First-principles data

When β-ferric molybdate (element: Li) is calculated with r2SCAN+U, the mean binding energy of Li in the voids is 3.05 eV, the mean voltage on filling with Li is 3.05 V, the swelling on filling with Li is 2.0 %, the Li atoms taken up per formula unit is 2 and the energy above rivals once filled with Li is 25 meV per atom.